DFT results

Crystal	Symmetry	Method	Formation energy [eV/atom]
ZrNbGa4	Pmmm, no. 47	DFT-r2SCAN	-0.47
Ca7BeNb8F48	P1, no. 1	DFT-HSE06	-3.50